DFT results

* orthorhombic magnesium palladium arsenide (MgPd2As) in Pnma, #62, (0 0 1) surface plane, 8.4 Å film: HSEsol near-Fermi-level density of states (DOS, window half-width ≈ 0.2 eV) 0.367 states/eV per atom